Compound & Symmetry & System & Theory & Work function [eV] \\
\hline
(001) Sr$_{3}$MnN$_{4}$ surface & P1, triclinic & top layer Sr, then Sr and Sr & DFT-r2SCAN & 2.78 \\